amorphous InGaZnO4 with a low mass density of 4.75 g cm⁻³, O atom (neighbours Zn at 1.85 Å (which has 3 O), Ga at 1.89 Å (4 O), In at 2.12 Å (3 O); 2.71 Å from the defect) at an O vacancy holding one H (charge +1; as H on metal; the missing O was bonded to 2 In and 1 Zn; nearest metals In at 2.1 Å, Zn at 2.5 Å, In at 2.6 Å, Zn at 2.9 Å and Zn at 3.7 Å) by HSE06 ΔSCF on r²SCAN geometries (remark: not checked against measurements; a learned potential made the glass; without the cell's charged background, about 0.2 eV higher per unit of positive charge) => core-level O 1s binding-energy shift (relative to its element's mean in the defect-free film) 0.38 eV
alpha-quartz SiO2 (space group P3_221), Y_Si defect, charge -1, atom: O with 1 Si at 1.57 Å and 1 Y at 2.09 Å, 2.1 Å from the defect by HSE06 ΔSCF on r²SCAN geometries (remark: such values missed their lab check) => core-level O 1s binding-energy shift (relative to the perfect crystal) -2.92 eV